Calculated properties

DFT (r2SCAN) predicts that the Σ3 (331)/(5 5 11)[1-10] asymmetric tilt grain boundary in fcc Cu (remark: this method missed its lab check) has a grain boundary energy of 0.337 J/m² and an excess volume per area of 0.10 Å. DFT-PBEsol predicts that the Σ87 (11 -7 2)[11-2] symmetric tilt grain boundary in bcc Mo (remark: the same calculation in r2SCAN missed its lab check) has a grain boundary energy of 2.174 J/m². DFT-PBEsol gives the asymmetric 33.6° grain boundary (-2 -13 5)/(-3 -3 2) (Σ33) in fcc Rh (remark: not checked against measurements) a grain boundary energy of 1.82 J/m². DFT-PBEsol gives the C11b MoSi2 (203)[010] symmetric tilt grain boundary (remark: not checked against measurements) a grain boundary energy of 2.138 J/m².